First-principles data

Crystal & Case & Functional & Remark & ²⁹Si a$_{iso}$ [MHz] & A$_{dip}$(²⁹Si) (A∥ = A$_{iso}$ + 2A_dip) [MHz] \\
\hline
c-Si & substitutional aluminum next to a monovacancy (AlSi–VSi), charge -1, spin 1, about D3d symmetry, nucleus: Si with 4 Si at 2.35 to 2.36 Å, 3.96 Å from the atom with the most spin, mean of 12 alike & PBEsol on HSE06 geometries & the ground state is unsure; the isotropic part lacks core polarization & -3.25 & -1.36 \\